an NbOI2-type monolayer of NbOClBr (Cl above, Br below), relaxed from a polar start by r2SCAN+rVV10 (remark: not checked against measurements) → separation of the two outermost atomic planes 4.05 angstrom, 2D electric polarization in the plane of the sheet 137 pC/m, ΔV (vacuum above minus vacuum below) -0.440 V, cation effective charge over the full polar displacement 9.8 e
2D NbOF2 (monolayer, NbOI2 prototype), after relaxation of an initially polar structure by r2SCAN+rVV10 (remark: not checked against measurements; another form is lower than the polar one) → separation of the two outermost atomic planes 3.15 angstrom, 2D electric polarization in the plane of the sheet 116 pC/m, cation effective charge over the full polar displacement 10.0 e